DFT results

KAl3(SO4)2(OH)6 (space group R-3m) by optB88-vdW → longitudinal wave velocity vl 7.02 km/s, shear wave velocity 4.37 km/s, Debye temperature θD 668 K